First-principles data

AM05 predicts that TiMoCN (P3m1) (-0.5% [1-100] uniaxial strain) has a near-Fermi-level density of states (DOS, window half-width ≈ 0.2 eV) of 0.359 states/eV per atom, an E_strain of 0.379 meV atom⁻¹ and a uniaxial tensile stress (negative in compression) of -2.470 GPa.